PBEsol run on NiGe2 (P-3m1) finished: volume = 14.7 Å³/atom
CHGNet 0.3.0 (machine-learned potential) run on PbZr3O4F6 (Fm-3m), +0.75% biaxial strain in the (001) plane finished: volume = 12.3 Å³/atom